Computed values

With r2SCAN, we obtain for Pb3SnS2Te2 in Cm an average distance between S and its 6 nearest neighbours of 3.058 angstrom.